First-principles data

Q: What does LDA give for a free-standing 2D crystal of ZnSnO3 (2L, θ = 0°, O aligned over a deeper O atom) (remark: doubtful)?
A: The work function is 5.78 eV.

Task: estimate the rVV10 result for a free-standing 2D crystal of CoSe (180°-twisted bilayer, Se-on-Co stacking).
Answer: work function 4.57 eV

Task: estimate the SOGGA result for a free-standing 2D crystal of Mn2SSe2 (parallel bilayer, Se-on-S stacking).
Answer: work function 5.28 eV

Task: estimate the MS-B86bl result for a free-standing 2D crystal of Ni3GeTe2 (180°-twisted bilayer, Te-on-Ge stacking).
Answer: work function 4.15 eV

Q: What does r2SCAN+D3(BJ) give for a free-standing 2D crystal of InSb2Te4 (bilayer, 180° twist, Te above subsurface Te)?
A: The work function is 4.62 eV.

Task: estimate the HSE result for a free-standing 2D crystal of MnSeTe (bilayer, parallel stacking, Se over Se) (remark: doubtful).
Answer: work function 4.86 eV

Task: estimate the HISS result for a sheet of Ni3GaTe2 (two layers, parallel, Te over Te).
Answer: work function 4.69 eV